Q: What does RPBE//r²SCAN+rVV10 give for the etch reaction AlF3(s) + Htfac(g) → AlF2(tfac)(g) + HF(g) (tfac = trifluoroacetylacetonate) of bulk AlF3 (R-3c) (remark: only r2SCAN+rVV10 has a lab check's verdict)?
A: The net reaction energy per atom removed is 1.08 eV.